Calculated properties

Crystal & Case & Method & min. d(O–Ru), adsorbate O to surface Ru [angstrom] \\
\hline
H2O adsorbed on bare Ru(10-10) & coverage 1.09 per nm², intact & RPBE & 2.37 \\